Calculated properties

According to DFT-LDA, ordered In<sub>0.25</sub>Al<sub>0.75</sub>As<sub>0.75</sub>Sb<sub>0.25</sub> [P3m1] has a V/N of 25.4 Å^3/atom.
According to DFT (r2SCAN), Ba$_3$HfSnPbO$_9$ [P3m1, trigonal] has a formation energy from the elements of -2.68 eV atom⁻¹.
At the hybrid DFT (HSE06) level, Mg5ZnO6 [Amm2] shows a computed smallest valence-to-conduction band gap at the same k-point of 4.693 eV.
At the DFT (PBEsol) level, LaZrNi2Ge2 [P-3m1] shows a density of electronic states g(E) within roughly 0.2 eV on either side of the Fermi level of 0.593 states/eV per atom, a Voigt–Reuss–Hill shear modulus of 61.55 GPa, a VRH Young's modulus of 157.5 GPa, an elastic constant C<sub>11</sub> of 227.9 GPa, an elastic constant C<sub>12</sub> of 81.11 GPa and an elastic constant C<sub>13</sub> of 77.21 GPa.
At the PET-OMat-S (machine-learned potential) level, Hg<sub>3</sub>BeS<sub>4</sub> [P-43m] shows a Voigt–Reuss–Hill shear modulus of 23.10 GPa, a VRH Young's modulus of 61.08 GPa, an elastic constant C<sub>11</sub> of 76.49 GPa, an elastic constant C<sub>12</sub> of 47.75 GPa, an elastic constant C<sub>44</sub> of 31.75 GPa and a VRH Poisson's ratio of 0.322.
At the hybrid DFT (HSE06) level, CuAg [Pm-3m] shows a density of electronic states g(E) within roughly 0.2 eV on either side of the Fermi level of 0.256 states/eV per atom and an avg. Fermi velocity v<sub>F</sub> of 12.10 10⁵ m/s.
At the DFT (PBEsol) level, SnCdK<sub>2</sub>S<sub>4</sub> [C2] (remark: without LO-TO splitting) shows a highest optical phonon frequency at Γ of 345 cm⁻¹.
According to GAM, Y<sub>4</sub>Sr<sub>2</sub>BaO<sub>9</sub> [R3] (remark: doubtful) has a reciprocal of the direction-averaged inverse hole effective mass of 1.699 mₑ.
According to DFT (r2SCAN), Ba2ZrSnO6 [Fm-3m] has a VRH Poisson's ratio of 0.245, a longitudinal sound speed in the polycrystalline material of 6.663 km s⁻¹, a v<sub>t</sub> (polycrystal) of 3.870 km s⁻¹ and an elastic Debye temperature θ<sub>D</sub> of 524.4 K.
According to HISS, ordered Ga<sub>0.4</sub>Al<sub>0.6</sub>P<sub>0.8</sub>As<sub>0.2</sub> [Imm2] (biaxially strained by -1.2% in the (010) plane) has a computed smallest valence-to-conduction band gap at the same k-point of 2.448 eV.
Experimentally, CaO (Fm-3m) has a bulk modulus of 112 GPa (300 K, adiabatic). At the AFQMC level, CaO (burnt lime) shows a bulk modulus B of 115 GPa.
At the r2SCAN+rVV10 level, ordered InTe<sub>0.5</sub>Se<sub>0.5</sub> [R3m] shows a reciprocal of the direction-averaged inverse hole effective mass of 0.152 mₑ.